First-principles data

compound; space group; case; functional; remark; formation energy [eV per atom]; measured
BaAg2ZnSi; Imm2; -; optB86b-vdW; doubtful: it includes the strain energy of another functional's geometry; -0.19; -
EuGe2-type barium disilicide; -; -; SevenNet-l3i5 (machine-learned potential); -; -0.36; BaSi2 (Pnma): formation enthalpy -36.6 kcal/mol (298 K)
PtAuAl; Cmmm; superlattice, 1/1 stacking; vdW-DF-cx; -; -0.57; -
cobalt monosilicide; Pnma; -; SOGGA; -; -0.68; CoSi (FeSi type, P213): formation enthalpy -24 kcal/mol
TaMoCoRh; Pmmm; -; LDA; doubtful: it includes the strain energy of another functional's geometry; -0.20; -
Sc4SbAsS2; R-3m; superlattice, 2/2 stacking; optB88-vdW; doubtful: it includes the strain energy of another functional's geometry; -1.65; -
Mo3W3Ge2; R32; 1 + 1 superlattice; r²SCAN; -; 0.01; -
MgIrRuCoC; Pmmm; superlattice, 3/3 stacking; HSE; doubtful: it includes the strain energy of another functional's geometry; 0.01; -
MnNbCo4; Pmma; superlattice, 2/2 stacking; OFR2; doubtful: it includes the strain energy of another functional's geometry; -0.07; -
Hf2RuRh; P4/mmm; superlattice, 1/1 stacking; LDA; -; -0.81; -
EuCuSeF; P4/nmm; -; GGA-PBEsol; -; -2.01; -
PtGe2; Pnnm; -; RPA@r2SCAN; -; -0.29; -
NaCuMnTe2; P3m1; -; GGA-PBEsol; -; -0.28; -
Cr2Rh; Fd-3m; -; PET-OMat-S (machine-learned potential); -; -0.02; -
BaSrCaSnO; Pmm2; superlattice, 2/2 stacking; LDA; doubtful: it includes the strain energy of another functional's geometry; -1.74; -
L12 VIr3; -; -; r2SCAN+SOC; doubtful: it includes the strain energy of another functional's geometry; -0.53; -